{"formula": "amorphous Al2O3 with 7.2 OH/nm²", "case": "band of the Al-O stretch of OH bonded to Al (mixed with the motion of the slab's own bonds; the higher in wavenumber of 2 such; one mode per cell) at the reacting site before the step O-H* + HfCl4 → O-HfCl3* + HCl, 1.1 nm² cell", "xc": "r²SCAN+rVV10", "remark": "one small patch, and a learned potential made the glass; other bonds also changed, which the equation doesn't show", "avg. bond length (stretching bonds) [Å]": 1.716, "interatomic force constant along the bond axis, from the Cartesian Hessian [eV/Å²]": 21.6, "assigned motion's contribution to the vibrational band [%]": 65}